Computed values

r2SCAN predicts that a single interstitial Li atom in a-Si₃N₄ (charge +1, mean over cells) (remark: a learned potential made the glass) has a strain energy of the glass (at the transition state of migration) of 1.11 eV.

r2SCAN gives lanthanum interstitial in hydrogenated silicon nitride glass (SiN:H), 20 at.% hydrogen (charge +1, mean over cells) (remark: the glass is a bond-switching model) a strain energy of the glass (at the transition state of migration) of 6.55 eV.